Q: What does r²SCAN give for an ordered substitutional alloy with Sn occupying 1/8 of the Ga sites in gallium(III) arsenide (space group F$\bar{4}$3m) (charge-neutral Ga$_{7}$SnAs$_{8}$ cell with F$\bar{4}$3m symmetry, under [111] uniaxial tensile stress, remaining stresses zero)?
A: The interatomic distance of the most elongated Ga-As neighbor pair at 0% strain in tension is 2.488 Å, the interatomic distance of the most elongated Ga-As neighbor pair at 1% strain in tension is 2.500 Å, the interatomic distance of the most elongated Ga-As neighbor pair at 2.5% strain in tension is 2.524 Å, the interatomic distance of the most elongated Ga-As neighbor pair at 5% strain in tension is 2.569 Å, the interatomic distance of the most elongated Ga-As neighbor pair at 7.5% strain in tension is 2.624 Å and the interatomic distance of the most elongated Ga-As neighbor pair at 10% strain in tension is 2.688 Å.